DFT results

DFT (PBEsol) gives In2AlAsSb2 (F222, no. 22) a density of states within about 0.4 eV of the Fermi level of 0.384 states/eV per atom.
DFT (PBEsol) gives ordered K0.5Li0.5Ta0.5Nb0.5O3 (C2, no. 5) a highest zone-centre vibration of the computed cell of 767.0 cm⁻¹.